First-principles data

formula, space group, case, theory, result
FeSe, P63/mmc, "As substituting for Se, 12.5% As", DFT-PBEsol, density of states within about 0.4 eV of the Fermi level 1.041 states/eV per atom; spin polarisation near the Fermi level -27.95 %; net spin moment of the cell 12.22 μB; largest spin moment on one atom 1.628 μB
molybdenum silicide Mo3Si, #225, "indium incorporated on the silicon sublattice, 1 out of 8", MS2, density of states within about 0.4 eV of the Fermi level 0.739 states/eV per atom
tungsten molybdenum niobium sulfide W2MoNbS8, #187, -, PBE+D3(BJ), density of states within about 0.4 eV of the Fermi level 0.189 states/eV per atom
titanium niobium nitride Ti5NbN6, #164, "hafnium incorporated on the niobium sublattice, 1 out of 4", DFT-PBEsol, density of states within about 0.4 eV of the Fermi level 0.409 states/eV per atom